Simulation summary

When a film of Te2SO7 (010) on TlF3 (010) is calculated with r2SCAN+rVV10 with HSE06 band edges, the valence band lineup (Te2SO7 measured from TlF3) is 1.34 eV and the conduction band lineup (Te2SO7 measured from TlF3) is 2.92 eV.
We ran r2SCAN with HSE06 band edges on HfO2 covered by largely disordered CaPd, interfacial oxygen 2 nm⁻² (remark: a learned potential made the glass; doubtful) and found that its Schottky barrier to the valence band is 4.50 eV.
We ran r2SCAN+rVV10 on Pa-3 PdAs2(100) on Fd-3m LaNi2(111) and found that its work of separation W_sep is 2.87 J/m^2, its shortest interfacial contact distance is 2.24 Å and its CPD is 2.34 eV.
We ran r2SCAN+rVV10 on the interface between Cu (001) and rock salt-type VN (110) and found that its work of separation W_sep is 2.85 J/m^2, its W_ad (capped at 2γ_metal) is 2.85 J/m^2, its equilibrium wetting angle θ_eq is 66 deg and its equilibrium interface separation d_eq is 1.87 Å.